DFT results

PdZn2 (Fm-3m), fixed PdAl2 cell | DFT (r2SCAN) | mean nearest-neighbour (NN) spacing: 2.556 angstrom | mean distance between the zinc site and the 4 closest atoms: 2.556 angstrom
Sn3Si2Ge (Imm2), biaxially strained by -1.5% in the (001) plane, cell otherwise fixed | hybrid DFT (HSE06) | mean nearest-neighbour (NN) spacing: 2.487 angstrom | minimum first-shell distance around Si: 2.385 angstrom | largest Si–ligand distance in the first coordination shell: 2.582 angstrom
PdSnTe4 (C2/m), fixed PdSnSe4 cell | r²SCAN+D3(BJ) | mean nearest-neighbour (NN) spacing: 2.663 angstrom | mean distance between the tellurium site and the 3 closest atoms: 2.725 angstrom
Hf3TiC2N2 (Pmm2), on the lattice of Hf3ZrC2N2 | DFT (r2SCAN) | mean nearest-neighbour (NN) spacing: 2.270 angstrom | mean distance between the titanium site and the 6 closest atoms: 2.305 angstrom
WPdPt (Cmcm), fixed WPdNi cell | DFT (r2SCAN) | mean nearest-neighbour (NN) spacing: 2.629 angstrom | mean distance between the platinum site and the 12 closest atoms: 2.679 angstrom
Pb3SnO6 (R-3), uniaxially strained by +2% along [11-20], zero transverse strain | DFT (r2SCAN) | mean nearest-neighbour (NN) spacing: 2.186 angstrom | minimum first-shell distance around Sn: 2.077 angstrom | largest Sn–ligand distance in the first coordination shell: 2.086 angstrom
ZrMoSe4 (Pmmn), on the lattice of ZrMoS4 | r²SCAN+rVV10 | mean nearest-neighbour (NN) spacing: 2.540 angstrom | mean distance between the selenium site and the 3 closest atoms: 2.578 angstrom
ordered Ga0.5In0.5S0.5Se0.5 (R3m), fixed ScInSSe cell | DFT-PBEsol | mean nearest-neighbour (NN) spacing: 2.671 angstrom | mean distance between the gallium site and the 6 closest atoms: 2.578 angstrom
CaLaNO (R3m), fixed SrLaNO cell | DFT (r2SCAN) | mean nearest-neighbour (NN) spacing: 2.535 angstrom | mean distance between the calcium site and the 6 closest atoms: 2.650 angstrom
TbRu2B2 (I4/mmm), uniaxially strained by -1.5% along [110], zero transverse strain | DFT-PBEsol | mean nearest-neighbour (NN) spacing: 2.294 angstrom | minimum first-shell distance around Tb: 2.999 angstrom | largest Tb–ligand distance in the first coordination shell: 3.175 angstrom
ordered ZrS1.5Te0.5 (P3m1), fixed Sn2S3Te cell | rVV10 | mean nearest-neighbour (NN) spacing: 2.656 angstrom | mean distance between the zirconium site and the 6 closest atoms: 2.689 angstrom
Cu2Ni (Cmcm), fixed Cu2Al cell | DFT (r2SCAN) | mean nearest-neighbour (NN) spacing: 2.519 angstrom | mean distance between the nickel site and the 12 closest atoms: 2.586 angstrom
Cu2HgBrCl2I (P1), biaxially strained by +1.6% in the (001) plane, cell otherwise fixed | hybrid DFT (HSE06) | mean nearest-neighbour (NN) spacing: 2.449 angstrom | minimum first-shell distance around Cl: 2.332 angstrom | largest Cl–ligand distance in the first coordination shell: 2.358 angstrom
GaAl2N2As (Cm), fixed GaAl2N2P cell | DFT (r2SCAN) | mean nearest-neighbour (NN) spacing: 1.976 angstrom | mean distance between the arsenic site and the 4 closest atoms: 2.350 angstrom
TaNiP (P63/mmc), fixed HfNiP cell | DFT (r2SCAN) | mean nearest-neighbour (NN) spacing: 2.359 angstrom | mean distance between the tantalum site and the 12 closest atoms: 2.802 angstrom
CuZn2Si (Pmm2), fixed CuZn2Al cell | DFT (r2SCAN) | mean nearest-neighbour (NN) spacing: 2.632 angstrom | mean distance between the silicon site and the 12 closest atoms: 2.679 angstrom